First-principles data

NbPd₈ (I4/mmm, tetragonal) was studied in PET-OMAD-S (machine-learned potential), where its Hill shear modulus equals 69.88 GPa, its VRH-averaged elastic modulus E equals 187.5 GPa, its elastic modulus C11 equals 312.9 GPa, its elastic modulus C12 equals 113.6 GPa, its elastic modulus C13 equals 167.6 GPa and its elastic modulus C33 equals 255.6 GPa.
ordered Mg₀.₅Cd₀.₅I₂ (P2/m, monoclinic) was studied in SevenNet-0+D3(BJ) (machine-learned potential), where its Hill shear modulus equals 7.58 GPa, its VRH-averaged elastic modulus E equals 19.78 GPa and its ν (Hill average) equals 0.305.
Within bond-order (force field), Cd5SeTe4 (Imm2) is found to have a Hill shear modulus of 17.20 GPa, a VRH-averaged elastic modulus E of 45.07 GPa, a ν (Hill average) of 0.310, a v_L (polycrystal) of 3.267 km/s, a shear sound speed (polycrystalline) of 1.713 km/s and a θ_D from the mean sound velocity of 178.5 K.
Within MACE-MPA-0 (machine-learned potential), CsRb₃Na₂As₂ (P3m1, trigonal) is found to have a Hill shear modulus of 6.75 GPa, a VRH-averaged elastic modulus E of 16.71 GPa, an ω_max(Γ) of the simulation cell of 132.7 cm-1, an alloy formation enthalpy from the P63/mmc parent compounds Rb₂NaAs and Cs₂NaAs of 3.975 meV/atom, a ν (Hill average) of 0.237 and a v_L (polycrystal) of 2.498 km/s.